Simulation summary

We ran GGA-PBE on tetragonal Sn4CoMn (No. 97) (+2.25% biaxial strain in the (110) plane, other dimensions held) (remark: doubtful) and found that its mean distance to the nearest neighbour is 2.813 Å, its shortest distance from Mn to its first shell of neighbours is 2.747 Å and its longest distance from Mn to its first shell of neighbours is 2.864 Å.